Calculated properties

r²SCANh run on Pb₂TmSbO₆ (C2/c, No. 15) finished: cell volume per atom = 14.0 A^3/atom
a learned potential, on slabs that it relaxed and DFT didn't run on Rb₆Co₂O₇ (P2₁/c, No. 14) finished: area-weighted surface energy of the Wulff shape (MLIP-relaxed slabs, no DFT relaxation) = 0.41 J/m², fractional contribution of the dominant facet family to the Wulff surface area, using MLFF-relaxed rather than DFT-relaxed slabs = 27 %, flatness of the Wulff polyhedron based on surface slabs relaxed only with a machine-learned force field = 1.18, Wulff shape elongation (MLIP-relaxed slabs, no DFT relaxation) = 1.06, sphericity of the equilibrium crystal shape from slabs relaxed with a machine-learning potential rather than DFT = 0.93
r2SCAN meta-GGA run on BaCa₁₁(O₂)₆F₁₂ (P1, No. 1) finished: B_0 = 89 GPa
r²SCAN+rVV10 run on CaBi₃O₆ (C2/c, No. 15) finished: net magnetic moment μ = 0.00 μ_B/atom